Q: What does optB88-vdW give for Pt2Ga3 (P-3m1) (remark: doubtful: it includes the strain energy of another functional's geometry)?
A: The formation energy is -0.54 eV per atom.

Q: What does DFT-LDA give for InAgK2Cl6 (No. 225)?
A: The formation energy is -1.68 eV per atom.

Task: estimate the PET-OMAD-S (machine-learned potential) result for vacancy-ordered double perovskite SnRb2Br6 (No. 225).
Answer: formation energy -1.34 eV per atom

Task: estimate the DFT-LDA result for ordered InP0.75Sb0.25 (No. 215).
Answer: formation energy -0.15 eV per atom

Task: estimate the optB88-vdW result for Ga3In3P3Sb2As (No. 8) (remark: doubtful: it includes the strain energy of another functional's geometry).
Answer: formation energy -0.16 eV per atom

Q: What does r2SCAN meta-GGA give for ordered VTa0.5Nb0.5O4 (No. 21)?
A: The formation energy is -2.86 eV per atom.

Task: estimate the DFT (PBEsol) result for Ni2PtFe3 (No. 12).
Answer: formation energy -0.11 eV per atom

Q: What does DFT-LDA give for RhHfSi (No. 189) (remark: doubtful: it includes the strain energy of another functional's geometry)?
A: The formation energy is -1.07 eV per atom.

Task: estimate the RPBE result for Ba2TiNbO6 (P4/mmm) (remark: doubtful: it includes the strain energy of another functional's geometry).
Answer: formation energy -2.95 eV per atom

Task: estimate the r2SCAN+D4 result for Bi3Te2Se (No. 156) (remark: doubtful: it includes the strain energy of another functional's geometry).
Answer: formation energy -0.27 eV per atom

Task: estimate the optB88-vdW result for Hf3CN2 (P2/m) (remark: doubtful: it includes the strain energy of another functional's geometry).
Answer: formation energy -1.86 eV per atom

Q: What does r2SCAN meta-GGA give for Al12ScMg16 (No. 217)?
A: The formation energy is -0.07 eV per atom.

Q: What does PET-OMat-S (machine-learned potential) give for ordered KI0.75Cl0.25 (No. 229)?
A: The formation energy is -1.62 eV per atom.

Q: What does DFT (PBEsol) give for Hf2ZrTi3NiAl2 (Pm)?
A: The formation energy is -0.29 eV per atom.

Q: What does DFT (PBE) give for Ga3P2As (No. 44)?
A: The formation energy is -0.39 eV per atom.

Task: estimate the PBE+D4 result for Bi2Sb4Te5Se (P3m1).
Answer: formation energy -0.16 eV per atom

Q: What does DFT (PBEsol) give for ordered Ga0.4Al0.6As0.8Sb0.2 (No. 160)?
A: The formation energy is -0.32 eV per atom.

Q: What does PBE+D3 give for Ge6SnC (No. 8) (remark: doubtful: it includes the strain energy of another functional's geometry)?
A: The formation energy is 0.32 eV per atom.

Q: What does DFT (PBE) give for InAuTe2 (No. 160)?
A: The formation energy is -0.23 eV per atom.

Q: What does PET-OMAD-S (machine-learned potential) give for ordered AlSe0.5S0.5 (No. 160) (remark: doubtful: it includes the strain energy of another functional's geometry)?
A: The formation energy is -0.75 eV per atom.

Task: estimate the PBEsol+D3 result for ordered Ge0.75Si0.25O2 (No. 12).
Answer: formation energy -1.99 eV per atom

Q: What does r2SCAN meta-GGA give for ordered Sn0.375Ge0.625 (No. 8)?
A: The formation energy is 0.12 eV per atom.

Task: estimate the DFT (PBEsol) result for NbTi2Hf2C3N2 (No. 44).
Answer: formation energy -1.26 eV per atom

Task: estimate the DFT (PBEsol) result for HfWIr2O8 (Pmmm).
Answer: formation energy -1.78 eV per atom